RbNi2GaO6 (space group C2/m) was studied in r²SCAN+U, where its average volume per atom equals 14.0 A^3/atom.
Within r2SCAN, Ir3Ge2 (space group Pnma) is found to have an average volume per atom of 15.6 A^3/atom.
Within r²SCAN+rVV10, Cs2TlNd3Te6 (space group C2/m) is found to have an average volume per atom of 39.5 A^3/atom.
ordered Ga0.25Al0.75B (space group R-3m) was studied in r2SCAN, where its average volume per atom equals 10.5 A^3/atom.
Within r2SCAN, TiW2Re (space group Pmma) is found to have an average volume per atom of 15.5 A^3/atom.
Within rev-vdW-DF2, SbTe4 (space group P2_1/m) is found to have an average volume per atom of 32.4 A^3/atom.
Within r²SCAN+rVV10, Cs2Cd2Te3 (space group I4/m) is found to have an average volume per atom of 46.1 A^3/atom.
Within r²SCAN+rVV10, RbZnBrCl2 (space group Pnma) is found to have an average volume per atom of 29.1 A^3/atom.